Simulation summary

crystal  symmetry  case  functional  remark  result
rhodium interstitial in amorphous SnO2  -  EF = Eg/2 above the VBM  r2SCAN  not checked against measurements; a learned potential made the glass; charge or spin leaves the guest in some cells  most stable charge state 3 e
alpha-Al2O3  R-3c  Y on Al's site next to Zr on Al's site, charge +1, atom: O with 2 Al at 1.87 to 1.88 Å, 1 Zr at 2.12 Å and 1 Y at 2.35 Å, 2.1 Å from the defect  r2SCAN ΔSCF  such values missed their lab check  O 1s binding energy shift with respect to the pristine bulk 0.07 eV; O 1s BE shift due to initial-state effects, relative to the perfect lattice 0.44 eV; ΔEB(O 1s) due to final-state effects (vs. the pristine host) -0.37 eV
cobalt substituted for nickel at the (011) twin boundary in MnP-structured NiSi  -  1.51 at/nm² of solute  PBEsol  not checked against measurements; the solute's site lies off the boundary plane  segregation energy from the same sort of site in bulk NiSi (negative if bound) at the most stable site -0.02 eV
C_O + H near the interface of amorphous HfO2 on amorphous InGa3Zn2O8  -  at a depth of 1.9 Å in amorphous InGa3Zn2O8 from interface 1  r2SCAN  one site in one model; one charge is only metastable; the passivant doesn't stay bonded at the defect; includes a wider rearrangement of the stack; a lower state of another sort isn't counted; its depth differs with its charge; the same calculation in HSE06 missed its lab check  +3/+2 CTL referenced to the VBM of amorphous InGa3Zn2O8 3.31 eV
sublimation Ti2(hmds)2(C3H9NSi)2(NMe2)2(s) → Ti2(hmds)2(C3H9NSi)2(NMe2)2(g) (C3H9NSi has SMILES C[Si](C)(C)[N-2])  -  molecular crystal, SG C2/c, 2 f.u./primitive cell  PBE0-D4//rev-vdW-DF2  the same calculation in rev-vdW-DF2 missed its lab check on differences between like compounds  static sublimation energy without vibrational contributions 145.7 kJ mol⁻¹; latent heat of sublimation at 298 K, estimated by subtracting 2RT from the static energy 140.8 kJ mol⁻¹; D4 contribution to ΔE_sub (static) 175.7 kJ mol⁻¹
the reaction Al(CH3CH(CH2)CH3)(CH3)* → Al(CH3CH(CH2)CH3)* + CH3* on Al-terminated D023-ZrAl3(110)  -  -  RPBE//rev-vdW-DF2  no saddle, as the path falls straight to the products; the top lies below the separated reactants or products  forward barrier on the proposed reaction coordinate, measured from the adsorbed reactant -0.03 eV
beta-Ga2O3  -  Al–Fe complex (Al_{Ga}–Fe_{Ga}), charge +1, spin 2, on the Ga site with 6 O at a mean 2.00 Å and the Ga site with 6 O at a mean 2.00 Å, about C1 symmetry, nucleus: O with 2 Ga at 1.84 to 1.94 Å and 1 Fe at 1.97 Å, 1.97 Å from the atom with the most spin  HSE06  the ground state is unsure  ¹⁷O A_iso -20.4 MHz; anisotropic ¹⁷O hyperfine coupling constant b (A∥ = a + 2b) -4.32 MHz; ¹⁷O NQCC 4.62 MHz; ηQ 0.46; atomic spin population (Voronoi partitioning) 0.181 electrons; net s-electron spin within the atom's projector augmented-wave sphere 0.010 electrons
hexagonal Ti  P63/mmc  interstitial Pd diffusion  RPBE on r2SCAN geometries  not checked against measurements; a lower path may be missing  highest saddle-point energy along the Pd diffusion path relative to bulk Pd 1.65 eV
fluorinated monoclinic HfO2(-111), with 18.3 F per nm²  -  ligand transfer F* + HBr → Br* + HF, which hands Br to a top Hf atom (originally bonded to 5 F and 3 O), 1.31 nm² cell  r2SCAN+rVV10  this method missed its lab check on barriers; a higher saddle may lie on the way; a lower path may exist; a surface atom is also pulled from its site; other bonds change too; the saddle covers only part of the step; the starting site has a lower form; the surface is metastable, as it has a lower form  reverse activation barrier relative to the adsorbed products 0.60 eV
m-HfO2(010) clad between Mo(110) electrode layers  -  added Al atom (bonded to 1 O at 1.93 Å and 8 Mo at 2.71 to 3.14 Å; in the electrode's outer plane) at Al on Mo's site (in the electrode's outer plane) in a stack  PBEsol ΔSCF on r2SCAN geometries  atoms' shifts narrowly missed their lab check; one small model of the interface; the oxide's binding energies are probably too high  Fermi-level-referenced Al 2p binding energy (calibrated with one measured line) 73.17 eV
rearranged form of bare C54-TiSi2(001), after adsorbing 5.1 Br per nm²  -  in-plane supercell area: 1.57 nm2  RPBE//r2SCAN+rVV10  a rebuilt layer, which a real surface needn't reach  work function Φ 5.42 eV; Φ(modified) − Φ(unmodified) 1.12 eV
gaseous SnMe3(vinyl)  -  name: trimethyl(vinyl)tin  binary-encounter-Bethe (BEB) theory on G0W0 levels//ωB97X-D3(BJ)  not checked against measurements  total ionization cross section at an incident electron energy of 70 eV 19.5 Å²; total ionization cross section at an incident electron energy of 100 eV 18.5 Å²; total ionization cross section at an incident electron energy of 200 eV 14.2 Å²; total ionization cross section at an incident electron energy of 500 eV 8.11 Å²; total ionization cross section at an incident electron energy of 1000 eV 4.86 Å²
Ga-Zn-O in the amorphous phase (Ga:Zn at. ratio 1:2)  -  Ga atom (neighbours O at 1.84, 1.87 and 1.92 Å; H at 1.54 Å; nearest metal Ga at 3.06 Å; 1.54 Å from the defect) at an O vacancy holding two H (charge 0; as two H on metals; the missing O was bonded to 1 Ga and 3 Zn; nearest metals Zn at 2.0 Å, Ga at 2.2 Å, Zn at 2.3 Å, Zn at 2.3 Å and Ga at 3.3 Å)  LAK ΔSCF on r2SCAN geometries  not checked against measurements; a learned potential made the glass  Ga 2p BE shift vs. mean Ga BE of the defect-free film -0.07 eV
V_Ga near the HfO2/GaAs(110) interface  -  site 1.1 Å inside GaAs from interface 2, where the lower (110) face of GaAs meets HfO2, with 3 As and 1 O nearest neighbours  TASK  one site in one model; a metastable level in HSE06; includes a wider rearrangement of the stack; the defect moves or rebonds away from this site; not converged with the cell's size; the same calculation in HSE06 missed its lab check  (-1/-2) charge transition level above the VBM of GaAs 1.03 eV
dissociation of adsorbed CH3CHC into CH2CHC* and H* on Si-terminated Mo5Si3(110)  -  -  optB88-vdW//rev-vdW-DF2  the same calculation in rev-vdW-DF2 missed its lab check  energy barrier for the surface reaction from the adsorbed initial state 1.14 eV
HfN  Fm-3m  He migration by the interstitial mechanism, at the highest saddle for diffusion in three dimensions, He next to 2 Hf and 2 N  r2SCAN  -  nearest He–Hf separation 1.83 Å; nearest He–N separation 1.85 Å; distance from He to the nearest ideal N lattice site 1.59 Å; He jump distance 2.26 Å